Calculated properties

Crystal	System	Functional	Remark	Mean length of the stretching bonds [Å]
low-cristobalite SiO2(101) (single-silanol coverage: 4.9 nm⁻²)	band of the O-H stretch of hydrogen-bonded OH bonded to Si (the higher in wavenumber of 2 such; one mode per cell) at the reacting site after the step O-H* + SiMe3(NEt2) → O-SiMe2(NEt2)* + CH4, A_cell = 1.6 nm²	rev-vdW-DF2	the product may have lower forms	0.989